r2SCAN on r2SCAN+rVV10 geometries gives intact adsorbed HfCl4 on hydroxylated monoclinic (-111) HfO2 with surface densities of 2.3 × 10¹⁴ cm⁻² terminal OH, 2.3 × 10¹⁴ cm⁻² bridging OH and 2.3 × 10¹⁴ cm⁻² H2O (adsorbed at an areal density of 0.76/nm²) (remark: a bond of the surface opens) a vacuum level (VL) shift due to the adsorbate, referenced to the adsorbate-free surface of 0.98 eV.